Simulation summary

Within r2SCAN meta-GGA, orthorhombic InZnHgAgSeS3 (P222_1, No. 17) is found to have a density of 5.67 g/cm³, an energy above competing phases of 35 meV/atom and a cohesive energy of 2.89 eV/atom. orthorhombic GaBr (Cmcm, No. 63) was studied in r2SCAN+D4, where its density equals 4.64 g/cm³ and its energy above competing phases equals 122 meV/atom. monoclinic Sn5Hf3S12 (Pm, No. 6) was studied in r2SCAN+rVV10, where its density equals 5.30 g/cm³, its energy above competing phases equals 6 meV/atom and its cohesive energy equals 4.82 eV/atom. monoclinic Y5LaCa2Te8 (C2/m, No. 12) was studied in r2SCAN+rVV10, where its density equals 5.81 g/cm³, its energy above competing phases equals 35 meV/atom, its cohesive energy equals 4.81 eV/atom and its states at Fermi level equals 0.51 per eV per atom. KTaTe3 (Pnma) was studied in r2SCAN meta-GGA, where its density equals 6.03 g/cm³, its energy above competing phases equals 52 meV/atom, its cohesive energy equals 3.78 eV/atom and its states at Fermi level equals 0.05 per eV per atom. tetragonal KBa4Be4V2O18B4ICl2 (P4_2nm, No. 102) was studied in DFT (PBEsol), where its density equals 3.97 g/cm³. Within r2SCAN meta-GGA, Cr4Al3B4 (Immm) is found to have a density of 5.12 g/cm³, an energy above competing phases of -4 meV/atom, a cohesive energy of 4.86 eV/atom and a states at Fermi level of 0.21 per eV per atom. orthorhombic Cs2Te3 (Cmc2_1, No. 36) was studied in r2SCAN+rVV10, where its density equals 4.81 g/cm³ and its cohesive energy equals 2.72 eV/atom. Within r2SCAN+rVV10, trigonal AgO2 (P-3m1, No. 164) is found to have a density of 6.83 g/cm³, an energy above competing phases of 459 meV/atom, a cohesive energy of 2.64 eV/atom and a states at Fermi level of 0.41 per eV per atom. trigonal ordered Ga0.5Al0.5N (P3m1, No. 156) was studied in r2SCAN meta-GGA, where its density equals 4.75 g/cm³, its energy above competing phases equals 8 meV/atom and its cohesive energy equals 5.14 eV/atom. monoclinic Ta3TiCu3O11 (Cc, No. 9) was studied in r2SCAN+U, where its density equals 7.67 g/cm³ and its energy above competing phases equals 41 meV/atom. hexagonal Ti2SiN (P6_3/mmc, No. 194) was studied in r2SCAN meta-GGA, where its density equals 4.68 g/cm³, its energy above competing phases equals 59 meV/atom, its cohesive energy equals 6.02 eV/atom and its states at Fermi level equals 0.32 per eV per atom.